Computed values

transition-state theory on r²SCAN+rVV10 gives the reaction CHO2* + H2O → HCOOH + OH* at a full inhibitor layer of HCOOH (bound by HCOOH → CHO2* + ½ H2; 7.4 per nm²) on bare (110) face of tungsten (1.48 nm² cell, gas at 10 Pa) (remark: this method missed its lab check on layers' densities and losses; the loss may only thin the layer) a log10 of the site-normalized net reaction rate in s⁻¹ at 150 °C, with competing channels neglected of -9.0, a log10 of the site-normalized net reaction rate in s⁻¹ at 250 °C, with competing channels neglected of -6.1, a log10 of the site-normalized net reaction rate in s⁻¹ at 350 °C, with competing channels neglected of -4.1 and a log10 of the site-normalized net reaction rate in s⁻¹ at 450 °C, with competing channels neglected of -2.6. optB88-vdW//r²SCAN+rVV10 predicts that trichloro(cyclopentadienyl)hafnium adsorbed on a full inhibitor layer of acetic acid (bound by AcOH + OH* → C2H3O2* + H2O; 6.7 per nm²), less one molecule per cell, on amorphous HfO2 surface with an OH density of 6.7 nm⁻² (1.19 nm² cell) (remark: not checked against measurements; includes a rearrangement of the surface; one patch of a glass that a learned potential made) has a non-dissociative adsorption energy (negative if bound) of -1.22 eV.